DFT results

PBEsol predicts that a (001)-cut slab of Pd (palladium) (approximately 10 Å thick, with Au on the outermost Pd sites) has an electron work function of 5.37 eV.
As measured, La (α, hexagonal, P63/mmc) has a work function of 3.5 eV. AM05 predicts that α-lanthanum (0001) (6.1 Å thick film) has an electron work function of 2.30 eV.
optB88-vdW predicts that an isolated sheet of WMoTe$_{4}$ (tungsten molybdenum telluride) has an electron work function of 4.52 eV.
PBEsol predicts that the (11$\bar{2}$0) surface of TaNbN$_{2}$ (tantalum niobium nitride) [P$\bar{6}$m2, #187] (4.4 Å thick film) has an electron work function of 4.15 eV.
revPBE predicts that FeB-type hafnium monosilicide (001) (7.8 Å thick film) has an electron work function of 3.92 eV.
PBEsol predicts that the (010) surface of LiAg3Pd2H4 [Amm2] (4.6 Å film) has an electron work function of 4.43 eV.
PBEsol gives the (001) surface of Fe-Mn compound Fe$_{2}$Mn [I4/mmm, #139] (15.9 Å thick film) (remark: doubtful) an electron work function of 4.79 eV.
r²SCAN gives a (110)-cut slab of Ru-Ni-Al compound RuNiAl$_{2}$ (approximately 10 Å thick, with Cu on the outermost Al sites) (remark: doubtful) an electron work function of 4.78 eV.
Measurements on TiSi2 (Fddd) find a work function of 3.95 eV. PBE predicts that C49-titanium disilicide (001) (5.4 Å thick film) has an electron work function of 4.42 eV.
PBE gives D019 Mg$_{3}$Cd (0001) (12.7 Å thick film) an electron work function of 3.84 eV.
r²SCAN gives a (001)-cut slab of MoGe$_{2}$ (molybdenum digermanide) (approximately 8 Å thick, with As on the outermost Ge sites) an electron work function of 4.86 eV.
LDA gives the (010) surface of HfTiGe$_{2}$ (hafnium titanium germanide) [Amm2, #38] (7.6 Å thick film) an electron work function of 3.86 eV.
LDA gives the (110) surface of TiVN$_{2}$ (titanium vanadium nitride) [P4/mmm, #123] (6.2 Å thick film) an electron work function of 3.79 eV.
LDA predicts that the (110) surface of Cu-Ga-Al compound CuGaAl [F$\bar{4}$3m, #216] (6.1 Å thick film) has an electron work function of 4.72 eV.
Experiment gives ZnO (wurtzite, P63mc) a work function of 4.5 eV (nominal, varies with doping and surface). PBE gives B1 zinc(II) oxide (110) (10.7 Å thick film) an electron work function of 5.12 eV.
PBE gives the (100) surface of Ta$_{5}$VC$_{6}$ (tantalum vanadium carbide) [C2/m, #12] (13.2 Å thick film) an electron work function of 3.66 eV.
LDA predicts that an isolated sheet of BeSiCTe [R3m, #160] (1L) (remark: doubtful) has an electron work function of 5.03 eV.
r²SCAN gives the (100) surface of Si3C2Ge [I-4m2] (4.9 Å film) an electron work function of 5.09 eV.
optB86b-vdW gives a sheet of La2C2IBr an electron work function of 4.76 eV.
PBE gives the (100) surface of PtNiGe$_{2}$ (platinum nickel germanide) [Pmn2$_{1}$, #31] (5.4 Å thick film) an electron work function of 4.63 eV.
revPBE predicts that the (11$\bar{2}$0) surface of ZrMoN$_{2}$ (zirconium molybdenum nitride) [P$\bar{6}$m2, #187] (7.3 Å thick film) has an electron work function of 2.31 eV.
PBE+D4 predicts that the (11$\bar{2}$0) surface of Sr-Cu-Ga compound SrCu$_{2}$Ga [R$\bar{3}$m, #166] (6.3 Å thick film) has an electron work function of 3.49 eV.
LDA gives D022 TaPd$_{3}$ (100) (7.9 Å thick film) an electron work function of 5.05 eV.
PBE gives the (100) surface of Pd-Zn-Al compound PdZnAl$_{4}$ [I422, #97] (12.4 Å thick film) an electron work function of 4.28 eV.